{"formula": "F_O in the TiN(001)/m-HfO2(010)/TiN(001) stack with 3.7 excess O per nm²", "case": "3-fold Hf-coordinated site in m-HfO2, 4.7 Å from the electrode's outermost plane at interface 1, 9.4×10¹³ cm⁻²", "xc": "DFT-HSE06", "remark": "one site in one model; the charge is unsure", "charge state at the electrode Fermi level [e]": 1}